{"formula": "Cd2Hg2MgSe5", "sg": "I-4m2", "xc": "HSE06 with spin-orbit coupling", "excess of the least direct gap over the band gap by HSE06 with spin-orbit coupling [eV]": 0.00, "narrowing of HSE06's band gap by spin-orbit coupling [eV]": 0.12}
{"formula": "Rb4BiSb(IO3)10", "sg": "C2", "xc": "HSE06 with spin-orbit coupling", "excess of the least direct gap over the band gap by HSE06 with spin-orbit coupling [eV]": 0.00, "narrowing of HSE06's band gap by spin-orbit coupling [eV]": 0.27}
{"formula": "Zn3CdSe4", "sg": "I-42m", "xc": "HSE06 with spin-orbit coupling", "excess of the least direct gap over the band gap by HSE06 with spin-orbit coupling [eV]": 0.00, "narrowing of HSE06's band gap by spin-orbit coupling [eV]": 0.14}
{"formula": "tetradymite (Bi14Te13S8)", "sg": "R-3", "xc": "HSE06 with spin-orbit coupling", "excess of the least direct gap over the band gap by HSE06 with spin-orbit coupling [eV]": 0.00, "narrowing of HSE06's band gap by spin-orbit coupling [eV]": 0.76}
{"formula": "Bi2CaO5", "sg": "Pbca", "xc": "HSE06 with spin-orbit coupling", "excess of the least direct gap over the band gap by HSE06 with spin-orbit coupling [eV]": 0.00, "narrowing of HSE06's band gap by spin-orbit coupling [eV]": -0.02}
{"formula": "BiRbS2", "sg": "R-3m", "xc": "HSE06 with spin-orbit coupling", "excess of the least direct gap over the band gap by HSE06 with spin-orbit coupling [eV]": 0.37, "narrowing of HSE06's band gap by spin-orbit coupling [eV]": 0.57}
{"formula": "anticotunnite cesium selenide", "xc": "HSE06 with spin-orbit coupling", "excess of the least direct gap over the band gap by HSE06 with spin-orbit coupling [eV]": 0.00, "narrowing of HSE06's band gap by spin-orbit coupling [eV]": 0.05}
{"formula": "KTlZrS3", "sg": "P21/m", "xc": "HSE06 with spin-orbit coupling", "excess of the least direct gap over the band gap by HSE06 with spin-orbit coupling [eV]": 0.08, "narrowing of HSE06's band gap by spin-orbit coupling [eV]": 0.01}
{"formula": "TaTe2Cl6", "sg": "P-1", "xc": "HSE06 with spin-orbit coupling", "excess of the least direct gap over the band gap by HSE06 with spin-orbit coupling [eV]": 0.00, "narrowing of HSE06's band gap by spin-orbit coupling [eV]": -0.07}
{"formula": "SnCdAg2S4", "sg": "Pm", "xc": "HSE06 with spin-orbit coupling", "excess of the least direct gap over the band gap by HSE06 with spin-orbit coupling [eV]": 0.00, "narrowing of HSE06's band gap by spin-orbit coupling [eV]": 0.00}
{"formula": "BeAg2SiTe4", "sg": "I-4", "xc": "HSE06 with spin-orbit coupling", "excess of the least direct gap over the band gap by HSE06 with spin-orbit coupling [eV]": 0.15, "narrowing of HSE06's band gap by spin-orbit coupling [eV]": 0.20}
{"formula": "PbBa2Sb2O8", "sg": "R-3m", "xc": "HSE06 with spin-orbit coupling", "excess of the least direct gap over the band gap by HSE06 with spin-orbit coupling [eV]": 0.26, "narrowing of HSE06's band gap by spin-orbit coupling [eV]": 0.23}
{"formula": "bismuth copper oxytelluride", "sg": "P4/nmm", "xc": "HSE06 with spin-orbit coupling", "excess of the least direct gap over the band gap by HSE06 with spin-orbit coupling [eV]": 0.10, "narrowing of HSE06's band gap by spin-orbit coupling [eV]": 0.22}
{"formula": "SnAg2Se3", "sg": "Cc", "xc": "HSE06 with spin-orbit coupling", "excess of the least direct gap over the band gap by HSE06 with spin-orbit coupling [eV]": 0.00, "narrowing of HSE06's band gap by spin-orbit coupling [eV]": 0.05}
{"formula": "arsenic monosulfide", "sg": "Pbcn", "xc": "HSE06 with spin-orbit coupling", "excess of the least direct gap over the band gap by HSE06 with spin-orbit coupling [eV]": 0.00, "narrowing of HSE06's band gap by spin-orbit coupling [eV]": 0.01}
{"formula": "Ti2SnO6", "sg": "P-31m", "xc": "HSE06 with spin-orbit coupling", "excess of the least direct gap over the band gap by HSE06 with spin-orbit coupling [eV]": 0.49, "narrowing of HSE06's band gap by spin-orbit coupling [eV]": 0.00}
{"formula": "Cd4Te2SeS", "sg": "I-42m", "xc": "HSE06 with spin-orbit coupling", "excess of the least direct gap over the band gap by HSE06 with spin-orbit coupling [eV]": 0.00, "narrowing of HSE06's band gap by spin-orbit coupling [eV]": 0.24}
{"formula": "MgSb2Te4", "sg": "R-3m", "xc": "HSE06 with spin-orbit coupling", "excess of the least direct gap over the band gap by HSE06 with spin-orbit coupling [eV]": 0.00, "narrowing of HSE06's band gap by spin-orbit coupling [eV]": 0.31}
{"formula": "In3CuAs2Se2", "sg": "P-4m2", "xc": "HSE06 with spin-orbit coupling", "excess of the least direct gap over the band gap by HSE06 with spin-orbit coupling [eV]": 0.00, "narrowing of HSE06's band gap by spin-orbit coupling [eV]": 0.09}
{"formula": "GaNi2Zr2Sb", "sg": "I-42d", "xc": "HSE06 with spin-orbit coupling", "excess of the least direct gap over the band gap by HSE06 with spin-orbit coupling [eV]": 0.00, "narrowing of HSE06's band gap by spin-orbit coupling [eV]": 0.00}
{"formula": "ZnHg3S4", "sg": "P-43m", "xc": "HSE06 with spin-orbit coupling", "excess of the least direct gap over the band gap by HSE06 with spin-orbit coupling [eV]": 0.00, "narrowing of HSE06's band gap by spin-orbit coupling [eV]": 0.01}
{"formula": "Bi3SbTe6", "sg": "R3m", "xc": "HSE06 with spin-orbit coupling", "excess of the least direct gap over the band gap by HSE06 with spin-orbit coupling [eV]": 0.12, "narrowing of HSE06's band gap by spin-orbit coupling [eV]": 0.68}
{"formula": "Ga2SiS", "sg": "P-4m2", "xc": "HSE06 with spin-orbit coupling", "excess of the least direct gap over the band gap by HSE06 with spin-orbit coupling [eV]": 0.06, "narrowing of HSE06's band gap by spin-orbit coupling [eV]": 0.01}
{"formula": "orthorhombic dicalcium germanide", "xc": "HSE06 with spin-orbit coupling", "excess of the least direct gap over the band gap by HSE06 with spin-orbit coupling [eV]": 0.00, "narrowing of HSE06's band gap by spin-orbit coupling [eV]": 0.01}
{"formula": "ZnCdSi2P4", "sg": "I-4", "xc": "HSE06 with spin-orbit coupling", "excess of the least direct gap over the band gap by HSE06 with spin-orbit coupling [eV]": 0.00, "narrowing of HSE06's band gap by spin-orbit coupling [eV]": 0.01}
{"formula": "CuPt-ordered AlGaAs2", "sg": "R3m", "xc": "HSE06 with spin-orbit coupling", "excess of the least direct gap over the band gap by HSE06 with spin-orbit coupling [eV]": 0.00, "narrowing of HSE06's band gap by spin-orbit coupling [eV]": 0.11}
{"formula": "TiGeTe6", "sg": "C2/m", "xc": "HSE06 with spin-orbit coupling", "excess of the least direct gap over the band gap by HSE06 with spin-orbit coupling [eV]": 0.14, "narrowing of HSE06's band gap by spin-orbit coupling [eV]": 0.08}
{"formula": "Bi2SiO5", "sg": "Cmc21", "xc": "HSE06 with spin-orbit coupling", "excess of the least direct gap over the band gap by HSE06 with spin-orbit coupling [eV]": 0.06, "narrowing of HSE06's band gap by spin-orbit coupling [eV]": 0.34}
{"formula": "bismuth oxyselenide", "sg": "I4/mmm", "xc": "HSE06 with spin-orbit coupling", "excess of the least direct gap over the band gap by HSE06 with spin-orbit coupling [eV]": 0.88, "narrowing of HSE06's band gap by spin-orbit coupling [eV]": 0.28}
{"formula": "Ti2PbO6", "sg": "Pbcn", "xc": "HSE06 with spin-orbit coupling", "excess of the least direct gap over the band gap by HSE06 with spin-orbit coupling [eV]": 0.09, "narrowing of HSE06's band gap by spin-orbit coupling [eV]": -0.02}
{"formula": "CdCuAgSiSe4", "sg": "I-4", "xc": "HSE06 with spin-orbit coupling", "excess of the least direct gap over the band gap by HSE06 with spin-orbit coupling [eV]": 0.00, "narrowing of HSE06's band gap by spin-orbit coupling [eV]": 0.08}
{"formula": "Sb4Te5S", "sg": "Cm", "xc": "HSE06 with spin-orbit coupling", "excess of the least direct gap over the band gap by HSE06 with spin-orbit coupling [eV]": 0.00, "narrowing of HSE06's band gap by spin-orbit coupling [eV]": 0.27}